First-principles data

Task: estimate the a mean-field microkinetic model on r2SCAN+rVV10//rev-vdW-DF2 (worse than guessing on published processes) result for thermal ALD of Rh on Rh(111) using sequential Rh(acac)(cod), O2 and H2 pulses (doses: 10 Pa for 2 s then 100 Pa for 10 s then 100 Pa for 10 s, with 5 s purges, acac: acetylacetonate, cod: 1,5-cyclooctadiene) (remark: this model missed its lab check; the model has no sink for the precursor's carbon, so any that stays limits growth; no sign that the precursor is stable; the slab's lower magnetic state isn't used).
Answer: upper temperature limit of the ALD window (scanned from 50 to 400 °C) 400 °C

Task: estimate the a mean-field microkinetic model on optB88-vdW//rev-vdW-DF2 (worse than guessing on published processes) result for thermal ALD of Mo on Mo(321) from MoCp(CO)2(NO), then H2O (doses: 10 Pa for 2 s then 100 Pa for 10 s, with 5 s purges) (remark: this model missed its lab check; every site acts as a step edge in the model; the model has no sink for the precursor's carbon, so any that stays limits growth; no sign that the precursor is stable; saturation is unsure, as dense layers rebuild the surface).
Answer: upper temperature limit of the ALD window (scanned from 50 to 400 °C) 400 °C

Task: estimate the a mean-field microkinetic model on optB88-vdW//rev-vdW-DF2 (worse than guessing on published processes) result for thermal atomic layer deposition of Ir by sequential exposure of Ir(111) to (η⁵-C₅H₅)Ir(C₂H₄)₂ and NH3 (doses: 10 Pa for 2 s then 100 Pa for 10 s, with 5 s purges) (remark: this model missed its lab check; the model has no sink for the precursor's carbon, so any that stays limits growth; no sign that the precursor is stable).
Answer: upper temperature limit of the ALD window (scanned from 50 to 400 °C) 400 °C

Q: What does a mean-field microkinetic model on r2SCAN+rVV10//rev-vdW-DF2 (worse than guessing on published processes) give for thermal ALD of NiAl on Al/Ni-terminated NiAl(110) from Ni(EtCp)2, then AlCl3, then H2 (doses: 10 Pa for 2 s then 100 Pa for 10 s then 100 Pa for 10 s, with 5 s purges) (remark: this model missed its lab check; growth from the precursor alone may be false; the model has no sink for the precursor's carbon, so any that stays limits growth; no sign that the precursor is stable)?
A: The upper temperature limit of the ALD window (scanned from 50 to 400 °C) is 300 °C.

Q: What does a mean-field microkinetic model on RPBE//rev-vdW-DF2 (worse than guessing on published processes) give for Ru thermal ALD process [RuCl2(CO)3]2/HCOOH on Ru(0001) (doses: 10 Pa for 2 s then 100 Pa for 10 s, with 5 s purges) (remark: this model missed its lab check; the model has no sink for the precursor's carbon, so any that stays limits growth; no sign that the precursor is stable)?
A: The upper temperature limit of the ALD window (scanned from 50 to 400 °C) is 350 °C.

Task: estimate the a mean-field microkinetic model on rev-vdW-DF2 (worse than guessing on published processes) result for thermal-mode ALD of RhAl, step 1 Rh(CH2CHCH2)3, step 2 AlI3, step 3 H2, on the RhAl(110) growth surface with both Al and Rh in the terminating layer (doses: 10 Pa for 2 s then 100 Pa for 10 s then 100 Pa for 10 s, with 5 s purges) (remark: this model missed its lab check; the model has no sink for the precursor's carbon, so any that stays limits growth; no sign that the precursor is stable; rests on which adsorbates are assumed to crowd each other; the precursor may go on decomposing, so the real window may end far lower; the film may be impure; by-products leave only because the model's crowding weakens their binding).
Answer: upper temperature limit of the ALD window (scanned from 50 to 400 °C) 400 °C